First-principles data

With PBEsol+DMFT, we obtain for NiSn4 [No. 69] a maximum dynamically screened moment of a d shell in the paramagnetic state of 0.040 μB, a highest instantaneous on-site magnetic moment of the d electrons of 0.945 μB and a quasi-particle mass in units of the bare band mass of 1.077.